DFT results

Compound; Symmetry; Case; Functional; Remark; Result
zinc-blende GeSi; F-43m; Pd on Ge's site, ordered model, neutral; DFT (PBEsol); rough, as its electronic state depends on the k-points; interatomic separation r(Pd-Si) for the 4 Si atoms closest to Pd 2.33 Å
4H-SiC; P63mc; Pd on C's site, 4H polytype, hexagonal (h) C site, charge +2; DFT (PBEsol); from a small supercell, whose images affect the defect strongly; "interatomic separation r(Pd-Si) for the 3 Si atoms closest to Pd 2.22 Å; harmonic palladium–silicon stretch constant for the 3 closest silicon atoms 13.8 eV/Å²; 4th shortest Pd–Si interatomic distance 2.24 Å; spring constant along the line from palladium to the 4th closest silicon atom 12.9 eV/Å²"